Calculated properties

| Crystal | System | Method | Remark | Result |
|---|---|---|---|---|
| 2,2,6,6-tetramethyl-3,5-heptanedione (enol) adsorbed on bare Cu2O(111) | coverage 0.81 per nm², intact | r²SCAN+rVV10 | at best metastable, as a reacted form is lower in r2SCAN+rVV10 | length of the shortest adsorbate-to-surface O-Cu bond 1.92 Å; maximum change in O–H bond length upon adsorption -0.034 Å; maximum change in C–O bond length upon adsorption 0.025 Å; maximum adsorption-induced C–C bond length change -0.015 Å |
| HCOOH adsorbed on bare Cu(111) | coverage 1.14 per nm², intact | r²SCAN+rVV10 | - | length of the shortest adsorbate-to-surface O-Cu bond 2.10 Å; maximum change in C–O bond length upon adsorption -0.035 Å; maximum change in O–H bond length upon adsorption 0.028 Å; maximum change in C–H bond length upon adsorption -0.003 Å |